First-principles data

(11-20) WC-type NbN surface, film 7.3 angstroms in thickness by PBEsol => work function 4.13 eV [measured: NbN (phase not stated): work function = 3.92 eV]
V2MnFe (P4/mmm) by MACE-MPA-0 (machine-learned potential) => bulk modulus 211 GPa
In2AlGaP4 (Cm) by PBEsol => theoretical band gap 1.16 eV [measured: Al0.25Ga0.25In0.5P (alloy, F-43m): band gap = 2.25 eV (disordered alloy, at direct-indirect crossover composition)]
tetragonal W2Zr (I4_1/amd), neutral Zr-site vacancy (V_Zr), 24-atom supercell at -2.4% equibiaxial strain parallel to (001), W-rich growth conditions by LAK (remark: doubtful: it includes the strain energy of another functional's geometry) => defect formation energy 6.13 eV